Simulation summary

Q: What does transition-state theory with Eckart tunneling on CCSD(T)//ωB97X-D3(BJ) give for the gas-phase ligand-exchange reaction Al(CH$_3$)$_2$Cl + SiF$_4$ → Al(CH$_3$)ClF + SiF$_3$CH$_3$ (remark: not checked against measurements)?
A: The decadic logarithm of the reaction rate constant in cm³ per molecule per second at 100 °C in the high-pressure limit is -22.5, the decadic logarithm of the reaction rate constant in cm³ per molecule per second at 200 °C in the high-pressure limit is -20.9, the decadic logarithm of the reaction rate constant in cm³ per molecule per second at 300 °C in the high-pressure limit is -19.8 and the decadic logarithm of the reaction rate constant in cm³ per molecule per second at 400 °C in the high-pressure limit is -19.0.

Task: estimate the transition-state theory with Eckart tunneling on r²SCAN-D4//ωB97X-D3(BJ) result for the gas-phase ligand-exchange reaction NbI$_5$ + Al(C$_2$H$_5$)$_3$ → Nb(C$_2$H$_5$)I$_4$ + Al(C$_2$H$_5$)$_2$I (remark: not checked against measurements; one step's saddle wasn't found in DFT; overstated, as the saddle lies below the reactants).
Answer: decadic logarithm of the reaction rate constant in cm³ per molecule per second at 100 °C in the high-pressure limit -14.9, decadic logarithm of the reaction rate constant in cm³ per molecule per second at 200 °C in the high-pressure limit -15.2, decadic logarithm of the reaction rate constant in cm³ per molecule per second at 300 °C in the high-pressure limit -15.4 and decadic logarithm of the reaction rate constant in cm³ per molecule per second at 400 °C in the high-pressure limit -15.5

Q: What does transition-state theory with Eckart tunneling on r²SCAN-D4//ωB97X-D3(BJ) give for the gas-phase reaction Al(CH3)3 + Si(OH)3(Si(OH)3) → Al(Si(OH)3)(CH3)2 + Si(OH)3(CH3) (second reactant: a molecular model of an oxygen vacancy, which is an Si-Si bond; surface modeled: silica) (remark: not checked against measurements; the pair has a much lower bound form, so the molecule may stay on the site instead; another of the model's groups binds in the highest saddle, which may lie too low)?
A: The decadic logarithm of the reaction rate constant in cm³ per molecule per second at 100 °C in the high-pressure limit is -21.2, the decadic logarithm of the reaction rate constant in cm³ per molecule per second at 200 °C in the high-pressure limit is -20.3, the decadic logarithm of the reaction rate constant in cm³ per molecule per second at 300 °C in the high-pressure limit is -19.8 and the decadic logarithm of the reaction rate constant in cm³ per molecule per second at 400 °C in the high-pressure limit is -19.3.

Task: estimate the transition-state theory with Eckart tunneling on PBE0-D3(BJ)//ωB97X-D3(BJ) result for the gas-phase ligand exchange MoO2(acac)2 + SiH(CH3)3 → MoH(O)2(acac) + Si(CH3)3(OC(CH3)(CHC(CH3)(O))) (acac: acetylacetonate) (remark: not checked against measurements; part of the path wasn't followed, so the barrier may be higher).
Answer: decadic logarithm of the reaction rate constant in cm³ per molecule per second at 100 °C in the high-pressure limit -33.9, decadic logarithm of the reaction rate constant in cm³ per molecule per second at 200 °C in the high-pressure limit -30.1, decadic logarithm of the reaction rate constant in cm³ per molecule per second at 300 °C in the high-pressure limit -27.5 and decadic logarithm of the reaction rate constant in cm³ per molecule per second at 400 °C in the high-pressure limit -25.8

Q: What does transition-state theory with Eckart tunneling on r²SCAN-D4//ωB97X-D3(BJ) give for the gas-phase addition RuOF4 + H2S → Ru(OH)(SH)F4 (remark: not checked against measurements; spin-contaminated; needs a change of spin, so may be far slower; another path, which needs no crossing of spins, may set the rate; a far lower saddle may exist; may be far slower at low pressure)?
A: The log10 of the triplet-channel high-pressure limiting rate coefficient in cm³ molecule⁻¹ s⁻¹ at 100 °C is -19.3, the log10 of the triplet-channel high-pressure limiting rate coefficient in cm³ molecule⁻¹ s⁻¹ at 200 °C is -18.0, the log10 of the triplet-channel high-pressure limiting rate coefficient in cm³ molecule⁻¹ s⁻¹ at 300 °C is -17.0 and the log10 of the triplet-channel high-pressure limiting rate coefficient in cm³ molecule⁻¹ s⁻¹ at 400 °C is -16.2.

Task: estimate the transition-state theory with Eckart tunneling on r²SCAN-D4//ωB97X-D3(BJ) result for the gas-phase oxidative addition Ir(CH2CHCH2)(CO)2 + HI → IrH(CH2CHCH2)I(CO)2 (remark: the same calculation in ωB97M-V missed its lab check on rates; overstated, as the saddle lies below the reactants; may be far slower at low pressure).
Answer: decadic logarithm of the reaction rate constant in cm³ per molecule per second at 100 °C in the high-pressure limit -9.9, decadic logarithm of the reaction rate constant in cm³ per molecule per second at 200 °C in the high-pressure limit -10.6, decadic logarithm of the reaction rate constant in cm³ per molecule per second at 300 °C in the high-pressure limit -11.1 and decadic logarithm of the reaction rate constant in cm³ per molecule per second at 400 °C in the high-pressure limit -11.4

Task: estimate the transition-state theory with Eckart tunneling on PW6B95-D3(BJ)//ωB97X-D3(BJ) (ωB97X-V for some structures) result for the homogeneous gas-phase silylation step MoI$_4$ + SiHCl$_3$ → Mo(SiCl$_3$)I$_3$ + HI (remark: not checked against measurements).
Answer: decadic logarithm of the reaction rate constant in cm³ per molecule per second at 100 °C in the high-pressure limit -30.5, decadic logarithm of the reaction rate constant in cm³ per molecule per second at 200 °C in the high-pressure limit -27.1, decadic logarithm of the reaction rate constant in cm³ per molecule per second at 300 °C in the high-pressure limit -24.9 and decadic logarithm of the reaction rate constant in cm³ per molecule per second at 400 °C in the high-pressure limit -23.3

Task: estimate the transition-state theory with Eckart tunneling on r²SCAN-D4//ωB97X-D3(BJ) result for the gas-phase ligand exchange Ir(Me-amd)(CO)2 + AlCl3 → IrCl(CO)2 + Al(Me-amd)Cl2 (Me-amd: N,N'-dimethylacetamidinate) (remark: not checked against measurements; in ωB97M-V at 300 °C it's limited by collisions, so only an upper bound; overstated, as the saddle lies below the reactants; the pair may be trapped as a complex).
Answer: decadic logarithm of the reaction rate constant in cm³ per molecule per second at 100 °C in the high-pressure limit -9.7, decadic logarithm of the reaction rate constant in cm³ per molecule per second at 200 °C in the high-pressure limit -9.6, decadic logarithm of the reaction rate constant in cm³ per molecule per second at 300 °C in the high-pressure limit -9.6 and decadic logarithm of the reaction rate constant in cm³ per molecule per second at 400 °C in the high-pressure limit -9.6